Computed values

Q: What does WC give for rhombohedral Nb<sub>2</sub>PtAl<sub>3</sub> (R-3m)?
A: The density of states within about 0.2 eV of the Fermi level is 0.497 states/eV per atom.

Task: estimate the SevenNet-0 (machine-learned potential) result for monoclinic Mg<sub>2</sub>VTaN<sub>4</sub> (P2/m).
Answer: shear modulus (Hill average) 64.53 GPa, Young's modulus (Hill average) 174.4 GPa, highest zone-centre vibration of the computed cell 517.5 cm⁻¹, Poisson's ratio (Hill average) 0.352, longitudinal speed of sound in a polycrystal 6.427 km/s and transverse speed of sound in a polycrystal 3.075 km/s

Task: estimate the r2SCAN meta-GGA result for tetragonal AgCuPS<sub>4</sub> (I-4) (ε<sub>biax</sub> = -0.75% in the (001) plane).
Answer: density of states within about 0.2 eV of the Fermi level 0.667 states/eV per atom, energy relative to the unstrained cell 0.342 meV/atom and mean in-plane stress, positive in tension -0.266 GPa

Task: estimate the HSE12 result for monoclinic Hf<sub>2</sub>Se<sub>3</sub> (C2/m).
Answer: density of states within about 0.2 eV of the Fermi level 0.335 states/eV per atom